Computed values

When ZrO2 (polar orthorhombic Pca2₁) doped with Ba on 3.12% of the cation sublattice and charge-balanced by vacancies on 1.56% of O sites ((001) film, ε_xx = ε_yy = -3%, single SQS cell (Zr31BaO63)) is calculated with r2SCAN+rVV10, the mean Bader charge of Ba is 1.52 e, the mean Bader charge of Zr is 2.68 e and the mean Bader charge of O is -1.34 e.

When monoclinic P21/c HfO2 with 3.12% cation-site Ba doping and 1.56% of O sites vacant for charge compensation (coherent with the (001) plane of the polar phase at +1% biaxial strain, in its own most stable orientation, one SQS supercell (Hf31BaO63)) is calculated with r2SCAN+rVV10, the mean Bader charge of Ba is 1.53 e, the mean Bader charge of Hf is 2.72 e and the mean Bader charge of O is -1.36 e.